DFT results

amorphous Ga-Zn oxide (Ga:Zn = 5:1), Ga atom (bonded to 5 O; 3.83 Å from the defect) at interstitial H (charge -1; as a hydroxyl; nearest metals Zn at 2.5 Å, Ga at 2.5 Å, Zn at 2.6 Å, Ga at 2.8 Å and Ga at 3.0 Å) by r²SCAN (remark: such values missed their lab check; a learned potential made the glass; metals trap two of the electrons) → quadrupole interaction constant C_Q of the ⁷¹Ga nucleus 26.7 MHz, asymmetry parameter of the nuclear quadrupole interaction 0.83
hydroxyl-covered anatase TiO₂(001) with a terminal OH density of 4.7 × 10¹⁴ cm⁻², C atom (in C11H19O2Ti; bonded to 3 C and Ti; one of 5 alike) of the adsorbed product of the step O-Ti(C5Me5)(OMe)2* + H2O → O-Ti(C5Me5)(OH)(OMe)* + MeOH (earlier: Ti(C5Me5)(OMe)3 binds at O-H and loses OMe as MeOH), coverage 0.78 per nm² by PBEsol ΔSCF on r2SCAN+rVV10 geometries (remark: its lab check passed, but had no case like this; the real surface's full reconstruction is left out; the product may have lower forms) → C 1s core-level binding energy (CLBE, from the surface's pre-adsorption vacuum level, aligned to one measured peak) 290.40 eV
bare cubic TaN(100), distorted, surface N atom (bonded to 5 Ta, and to Ti of the adsorbate; 0.6 Å below the adsorbate-free surface's top heavy atom) beside intact adsorbed Ti(OiPr)4, coverage 0.65 per nm² by r2SCAN on r2SCAN+rVV10 geometries (remark: the thin slab distorts; the surface is metastable, as it has a lower form) → net Bader charge of the nitrogen atom in the ground state -1.82 e, Bader charge on core-ionised N, counting the hole's positive charge -1.50 e
monoclinic HfO2 [P21/c], La on Hf's site next to W on Hf's site, charge +2, spin 1/2, about C1 symmetry, nucleus: O with 3 Hf at 2.04 to 2.14 Å, 2.83 Å from the atom with the most spin by HSE06 → ¹⁷O A_iso -2.67 MHz, anisotropic ¹⁷O hyperfine coupling constant b (A∥ = a + 2b) -2.88 MHz, Voronoi atomic spin population ρ 0.016 electrons, p-projected spin magnetization within the atom's PAW sphere 0.014 electrons
β-Ga₂O₃, gallium-site silicon adjacent to gallium-site calcium, charge +1, spin 1/2, on the Ga site with 4 O at a mean 1.84 Å and the Ga site with 6 O at a mean 2.00 Å, about C1 symmetry, nucleus: Ga with 6 O at 1.93 to 2.06 Å, 2.06 Å from the atom with the most spin by DD-PBE0 on HSE06 geometries (remark: the isotropic part lacks core polarization) → Fermi contact term for ⁶⁹Ga -45.6 MHz, anisotropic part (A∥ − a_iso)/2 of the ⁶⁹Ga hyperfine interaction -0.63 MHz
a-InGaZnO (In:Ga:Zn = 2:1:2), O atom (bonded to 2 Ga and 1 Zn; 3.00 Å from the defect) at an O vacancy (charge +2; the missing O was bonded to 2 In, 1 Ga and 1 Zn; nearest metals Zn at 2.0 Å, Ga at 2.5 Å, In at 2.6 Å, In at 2.7 Å and Ga at 2.8 Å) by LAK on r2SCAN geometries (remark: such values missed their lab check; a learned potential made the glass) → C_Q(¹⁷O) 5.11 MHz
the reaction ScCp3* → Sc(cyclo[CCHCHCHCH])Cp2* + H* on Al/Sc-terminated Al3Sc(111) precovered with 3.4 C2H5 per nm², 2.03 nm² cell by harmonic transition-state theory on r2SCAN+rVV10//rev-vdW-DF2 (remark: the same calculation in rev-vdW-DF2 missed its lab check on clean surfaces' barriers; the surface itself rearranges; the layer rearranges into a higher form than its reference, and a lower one may exist; any barrier to entering the layer is left out; may be too fast, as any rise to the separated fragments isn't counted) → base-10 logarithm of the reaction probability per incident gas molecule at 300 °C, if not blocked by the layer -5.1
MoS₂ (2H polytype, P63/mmc) containing 7.7×10²⁰ Re atoms per cm³ on 4.17% of its Mo lattice sites, bulk layered crystal, periodic array of neutral dopants, at the undoped r2SCAN+rVV10 lattice, no spin-orbit coupling by TASK on r2SCAN+rVV10 geometries (remark: not checked against measurements) → centre of the Re d level in the conduction band measured from the top of the valence band 1.40 eV, E_min − E_VBM for the Re d level in the conduction band 1.26 eV, top of the Re-derived d level resonant in the conduction band, referenced to E_v 1.51 eV, occupancy of the Re d level in the conduction band 2.0 %, Re-projected weight of the Re d resonance in the conduction band 28 %